Calculated properties

| Compound | Space group | Functional | Remark | Enthalpy of formation [eV/atom] |
|---|---|---|---|---|
| CaRhN | P4₂/mmc | hybrid DFT (HSE06) | doubtful: it includes the strain energy of another functional's geometry | -0.67 |
| Hf₄Pt₄BiSb₃ | Fmm2 | HSE06+D3(BJ) | - | -0.72 |
| Zr3HfAl2C2 | P-3m1 | DFT (PBEsol) | - | -0.72 |
| Zr₃NbSe₈ | P6̄m2 | r²SCAN+D3(BJ) | - | -1.29 |
| GeCrF₆ | R3̄ | DFT (PBEsol) | - | -2.34 |
| Ba₂Sb₂O₇ | C2/m | DFT (PBEsol) | - | -1.99 |
| Li₃AgLu₄Se₈ | P3̄m1 | mBEEF | - | -1.63 |
| BaLaGe₂ | Cmcm | PET-OMat-S (machine-learned potential) | - | -0.72 |